crystal, space group, functional, result
Co6MnMo, Pmm2, r2SCAN, Mn quadrupolar coupling magnitude 11.7 MHz; position of the highest-frequency peak in the manganese NQR spectrum 3.41 MHz
Zn2Pt3Hf3, P63/mcm, r2SCAN, Zn quadrupolar coupling magnitude 0.928 MHz; position of the highest-frequency peak in the zinc NQR spectrum 0.279 MHz
Co4PdPt4, I4/mmm, r2SCAN, Pd quadrupolar coupling magnitude 57.6 MHz; position of the highest-frequency peak in the palladium NQR spectrum 17.3 MHz
RuCuAl2, P4/mmm, r2SCAN, Cu quadrupolar coupling magnitude 19.2 MHz; position of the highest-frequency peak in the copper NQR spectrum 9.62 MHz; electric field gradient (EFG) Vzz at aluminum nuclei -2.09 ×10²¹ V/m²; EFG asymmetry parameter η at the Al site 0.84; Al quadrupolar coupling magnitude 7.40 MHz; position of the highest-frequency peak in the aluminum NQR spectrum 2.01 MHz
Ba2Sc2Bi2As, I4/mmm, r²SCAN+rVV10, Sc quadrupolar coupling magnitude 43.9 MHz; position of the highest-frequency peak in the scandium NQR spectrum 9.36 MHz; electric field gradient (EFG) Vzz at bismuth nuclei -3.18 ×10²¹ V/m²; EFG asymmetry parameter η at the Bi site 0.00; Bi quadrupolar coupling magnitude 32.5 MHz; position of the highest-frequency peak in the bismuth NQR spectrum 5.41 MHz
ZnBa3Ge2O8, P-3m1, r2SCAN, Ge quadrupolar coupling magnitude 34.0 MHz; position of the highest-frequency peak in the germanium NQR spectrum 5.66 MHz
MnPb2TlCl8, P2/m, r²SCAN+U+rVV10, Mn quadrupolar coupling magnitude 6.64 MHz; position of the highest-frequency peak in the manganese NQR spectrum 1.80 MHz
TcBaLi3N3, R-3, r2SCAN, Ba quadrupolar coupling magnitude 87.2 MHz; position of the highest-frequency peak in the barium NQR spectrum 43.6 MHz; electric field gradient (EFG) Vzz at technetium nuclei -0.60 ×10²¹ V/m²; EFG asymmetry parameter η at the Tc site 0.00; Tc quadrupolar coupling magnitude 1.88 MHz; position of the highest-frequency peak in the technetium NQR spectrum 0.313 MHz
SrAu9Bi2, R-3m, r2SCAN, Bi quadrupolar coupling magnitude 105 MHz; position of the highest-frequency peak in the bismuth NQR spectrum 17.5 MHz
RbLiSnSb2, I-4m2, r²SCAN+rVV10, Sb quadrupolar coupling magnitude 566 MHz; position of the highest-frequency peak in the antimony NQR spectrum 165 MHz
TiNa2RbF6, Pnnm, r²SCAN+U, Na quadrupolar coupling magnitude 2.61 MHz; position of the highest-frequency peak in the sodium NQR spectrum 1.47 MHz; electric field gradient (EFG) Vzz at titanium nuclei 9.65 ×10²¹ V/m²; EFG asymmetry parameter η at the Ti site 0.19; Ti quadrupolar coupling magnitude 57.7 MHz; position of the highest-frequency peak in the titanium NQR spectrum 12.3 MHz
SrLiCs2Br5, Cmc21, r²SCAN+rVV10, Sr quadrupolar coupling magnitude 24.7 MHz; position of the highest-frequency peak in the strontium NQR spectrum 3.88 MHz
Ga3Nb4Ta, I4/mcm, r2SCAN, Nb quadrupolar coupling magnitude 12.0 MHz; position of the highest-frequency peak in the niobium NQR spectrum 1.93 MHz
CaPtIn, P-62m, r2SCAN, In quadrupolar coupling magnitude 68.6 MHz; position of the highest-frequency peak in the indium NQR spectrum 11.0 MHz
In2CdMg3Gd2La, Amm2, r2SCAN, In quadrupolar coupling magnitude 158 MHz; position of the highest-frequency peak in the indium NQR spectrum 26.1 MHz
Ni6MgSb, Pmm2, r2SCAN, Sb quadrupolar coupling magnitude 29.3 MHz; position of the highest-frequency peak in the antimony NQR spectrum 7.83 MHz
CoMnGe4, I4/m, r2SCAN, Ge quadrupolar coupling magnitude 26.7 MHz; position of the highest-frequency peak in the germanium NQR spectrum 4.20 MHz
C19H15BrN2O, P-1, r²SCAN+rVV10, Br quadrupolar coupling magnitude 554 MHz; position of the highest-frequency peak in the bromine NQR spectrum 277 MHz
MoThTe2O9, C2/c, r2SCAN, Mo quadrupolar coupling magnitude 3.73 MHz; position of the highest-frequency peak in the molybdenum NQR spectrum 1.10 MHz
AlTa2ZrC2, P63/mmc, r2SCAN, Ta quadrupolar coupling magnitude 763 MHz; position of the highest-frequency peak in the tantalum NQR spectrum 164 MHz; electric field gradient (EFG) Vzz at aluminum nuclei -4.09 ×10²¹ V/m²; EFG asymmetry parameter η at the Al site 0.00; Al quadrupolar coupling magnitude 14.5 MHz; position of the highest-frequency peak in the aluminum NQR spectrum 4.35 MHz
TaCsTeO6, P312, r2SCAN, O quadrupolar coupling magnitude 5.80 MHz; position of the highest-frequency peak in the oxygen NQR spectrum 1.73 MHz
ScZrRuAg, P4mm, r2SCAN, Zr quadrupolar coupling magnitude 5.21 MHz; position of the highest-frequency peak in the zirconium NQR spectrum 1.56 MHz; electric field gradient (EFG) Vzz at ruthenium nuclei 2.05 ×10²¹ V/m²; EFG asymmetry parameter η at the Ru site 0.00; Ru quadrupolar coupling magnitude 22.8 MHz; position of the highest-frequency peak in the ruthenium NQR spectrum 6.84 MHz
AlBe2RbF8, R-3m, r2SCAN, Be quadrupolar coupling magnitude 0.584 MHz; position of the highest-frequency peak in the beryllium NQR spectrum 0.292 MHz; electric field gradient (EFG) Vzz at aluminum nuclei 0.046 ×10²¹ V/m²; EFG asymmetry parameter η at the Al site 0.00; Al quadrupolar coupling magnitude 0.165 MHz; position of the highest-frequency peak in the aluminum NQR spectrum 0.049 MHz
Zr3IrAl3Si2, P-62m, r2SCAN, Al quadrupolar coupling magnitude 7.80 MHz; position of the highest-frequency peak in the aluminum NQR spectrum 2.21 MHz; electric field gradient (EFG) Vzz at silicon nuclei -2.49 ×10²¹ V/m²; EFG asymmetry parameter η at the Si site 0.00